Compound, Symmetry, Theory, Remark, Result
K3In2Sb3, Cmcm, r2SCAN+rVV10, -, E_f -0.50 eV/atom
Pd5CuBi2, Pmma, DFT-r2SCAN, -, mean imaginary dielectric constant ε₂ due to interband transitions at wavelengths of 800 to 2500 nm 45
C32H28F6N8O4Zn, P-1, r2SCAN+rVV10, -, second-order elastic constant C45 -1.5 GPa; second-order elastic constant C46 1.7 GPa; second-order elastic constant C56 1.0 GPa
Cd2TeS, R3m, DFT-r2SCAN, -, r2SCAN gap without SOC 0.47 eV
Mg3Pd4Al7 intermetallic, C2/m, DFT-r2SCAN, -, second-order elastic constant C46 3.0 GPa
Co(NH3)6(SeCN)Cl2, C2/m, r2SCAN+rVV10, -, 1s-projected electron count per H site in the occupied bands 0.5; occupied H 1s band center relative to the valence band maximum -7.13 eV; 4p-projected electron count per Se site in the occupied bands 4.4; occupied Se 4p band center relative to the valence band maximum -1.29 eV; 3p-projected electron count per Cl site in the occupied bands 5.7; occupied Cl 3p band center relative to the valence band maximum -1.32 eV
calcium gold phosphide Ca6Au5P, Immm, DFT-r2SCAN, -, total DOS at the Fermi energy calculated with SOC 0.43 per eV per atom
ZrVCr intermetallic, Imma, DFT-r2SCAN, -, 4d-projected electron count per Zr site in the occupied bands 3.1; EF-referenced center of mass of the occupied Zr 4d partial DOS -1.36 eV; 3d-projected electron count per V site in the occupied bands 3.9; EF-referenced center of mass of the occupied V 3d partial DOS -1.18 eV; 3d-projected electron count per Cr site in the occupied bands 5.1; EF-referenced center of mass of the occupied Cr 3d partial DOS -1.77 eV
SnBi3 intermetallic, Pmmn, r2SCAN+rVV10, -, N_5s(EF) of Sn in states/(eV·Sn atom) 0.10; N_5p(EF) of Sn in states/(eV·Sn atom) 0.38; N_6s(EF) of Bi in states/(eV·Bi atom) 0.037; N_6p(EF) of Bi in states/(eV·Bi atom) 0.35
Ni6InAs, P4/mmm, DFT-r2SCAN, -, Re εr at 633 nm wavelength -15; imaginary permittivity ε″ at 633 nm 21
Sm4O4Se3, Amm2, r2SCAN shifted to the HSE06 gap, 4f levels left out, calculated absorption edge offset above Eg 0.20 eV; direct-transition absorption onset at α = 10 × 10⁴ cm⁻¹ 2.44 eV; direct optical absorption coefficient α at λ = 589 nm 0.00 per μm; ideal solar cell efficiency for a 0.5 μm thick absorber with direct absorption only 14.3 %
monoclinic ZrO2, -, DFT-r2SCAN, -, mh* along b 1.5 m0; mh at 2° to [001] 2.2 m0; hole mass 2° off the bc-plane normal 19 m0
lanthanum palladium oxide La2PdO2, I4/mmm, DFT-r2SCAN, -, E_f -2.66 eV/atom
Ca2MoN3, P-1, DFT-r2SCAN, -, Mo-site Vzz -10.7 ×10²¹ V/m²; asymmetry parameter η of the Mo EFG tensor 0.41; Mo quadrupolar coupling magnitude 5.71 MHz; highest NQR transition frequency for Mo 1.66 MHz
ZnIn2Ga intermetallic, P4/mmm, DFT-r2SCAN, -, width of the hyperbolic frequency range 0.00 eV; mean imaginary dielectric constant ε₂ due to interband transitions at wavelengths of 800 to 2500 nm 71
BiMn2PtO8, Cmmm, r2SCAN+U, -, bulk modulus K 206 GPa